First-principles data

Formula; Case; Functional; Remark; Thermochemical threshold energy at 0 K [eV]
the gas-phase dissociative electron attachment e⁻ + Hf(OEt)4 → Hf(OEt)3 + OEt⁻; -; r2SCAN-D4//ωB97X-D3(BJ); not checked against measurements; 3.33
gas-phase dissociative electron attachment e⁻ + Ru(PhEt)(chd) → Ru(PhEt)⁻ + chd; PhEt: ethylbenzene, chd: 1,3-cyclohexadiene; B2GP-PLYP-D3(BJ)//ωB97X-D3(BJ); not checked against measurements; 3.62
gas-phase ion-pair formation e⁻ + tBuCHO → (CH3)3CCO⁺ + H⁻ + e⁻; parent molecule: 2,2-dimethylpropanal; PBE0-D3(BJ)//ωB97X-D3(BJ); not checked against measurements; 9.56
gas-phase electron-impact dissociative ionization GaCl₂(OH₂) + e⁻ → Cl⁺ + GaCl(OH₂) + 2e⁻; -; ωB97M-V//ωB97X-D3(BJ); not checked against measurements; 15.25
the gas-phase ion-pair formation e⁻ + HfCpMe3 → HfMe3⁺ + Cp⁻ + e⁻; -; B2GP-PLYP-D3(BJ)//ωB97X-D3(BJ); not checked against measurements; 9.23
gas-phase DEA channel CoO(OH)₂ + e⁻ → CoO(OH) + OH⁻; -; CCSD(T)//ωB97X-D3(BJ); "not checked against measurements; some of this molecule's thresholds have a large triples correction"; 0.64
gas-phase dissociative ionization e⁻ + MoCp2H2 → MoCp2H + H⁺ + 2 e⁻; -; ωB97M-V//ωB97X-D3(BJ); not checked against measurements; 16.22
electron-attachment-induced fragmentation of vapor-phase IrClBr₂ into IrClBr⁻ and neutral Br; -; B2GP-PLYP-D3(BJ)//ωB97X-D3(BJ); not checked against measurements; -0.97
gas-phase dissociative ionization e⁻ + (CF3)2C=CH2 → CF3CCH2⁺ + CF3 + 2 e⁻; parent molecule: hexafluoroisobutene; CCSD(T)//ωB97X-D3(BJ); -; 13.88
the gas-phase dissociative ionization e⁻ + WCl2Br → WClBr + Cl⁺ + 2 e⁻; -; PBE0-D3(BJ)//ωB97X-D3(BJ); "not checked against measurements; a ground state's spin is unsure"; 17.40
gas-phase dissociative electron attachment e⁻ + SiMe2(OSiMe3)2 → (CH3)3SiOSi(CH3)2OSi(CH2)(CH3)2 + H⁻; parent molecule: octamethyltrisiloxane; r2SCAN-D4//ωB97X-D3(BJ); not checked against measurements; 3.42
gas-phase dissociative ionization e⁻ + TaO(OMe)3 → TaO(OMe)2 + OCH3⁺ (rearranged) + 2 e⁻; -; PBE0-D3(BJ)//ωB97X-D3(BJ); not checked against measurements; 12.16
electron-impact fragmentation of WO₂F₂ gas into the cation WO₂F⁺ and the atomic anion F⁻; -; r2SCAN-D4//ωB97X-D3(BJ); not checked against measurements; 12.62
gas-phase dissociative electron attachment e⁻ + PdCp → Pd + Cp⁻; -; CCSD(T)//ωB97X-D3(BJ); "not checked against measurements; a structure keeps a stray imaginary mode"; 0.17
gas-phase dissociative electron attachment e⁻ + Ni(OH)(Me-amd) → Ni(Me-amd) + OH⁻; Me-amd: N,N'-dimethylacetamidinato; ωB97M-V//ωB97X-D3(BJ); not checked against measurements; 2.17
reaction ZnH(SH)(g) + e⁻ → Zn(SH)(g) + H⁻(g); -; r2SCAN-D4//ωB97X-D3(BJ); not checked against measurements; 2.60
the gas-phase dissociative electron attachment e⁻ + Mg(OH)(OtBu) → Mg(OH)⁻ + OtBu; -; PBE0-D3(BJ)//ωB97X-D3(BJ); not checked against measurements; 2.76
gas-phase dissociative electron attachment e⁻ + AlEtCl → AlCl⁻ + C2H5; -; r2SCAN-D4//ωB97X-D3(BJ); not checked against measurements; 1.02
the gas-phase dissociative electron attachment e⁻ + SnMe(NMe2)3 → SnMe(NMe2)2⁻ + NMe2; -; r2SCAN-D4//ωB97X-D3(BJ); not checked against measurements; 0.28
gas-phase ion-pair formation e⁻ + SiMe3(NH2) → SiMe3⁺ + NH2⁻ + e⁻; -; B2GP-PLYP-D3(BJ)//ωB97X-D3(BJ); not checked against measurements; 10.10
gas-phase ion-pair formation e⁻ + HiPr-amd → CH3CHNHC(CH3)NCH(CH3)2⁺ + CH3⁻ + e⁻; parent molecule: N,N'-diisopropylacetamidine; PBE0-D3(BJ)//ωB97X-D3(BJ); not checked against measurements; 9.00
reaction CHF₂CF₂CH₂F(g) + e⁻ → CH₂FCF₂⁺(g) + CHF₂(g) + 2e⁻; parent molecule: 1,1,2,2,3-pentafluoropropane; PBE0-D3(BJ)//ωB97X-D3(BJ); -; 12.03
the gas-phase dissociative ionization e⁻ + IrOCl2 → IrOCl⁺ + Cl + 2 e⁻; -; B2GP-PLYP-D3(BJ)//ωB97X-D3(BJ); "not checked against measurements; spin-contaminated"; 13.09
gas-phase electron-impact dissociative ionization SiFBrI + e⁻ → Br⁺ + SiFI + 2e⁻; -; B2GP-PLYP-D3(BJ)//ωB97X-D3(BJ); not checked against measurements; 13.85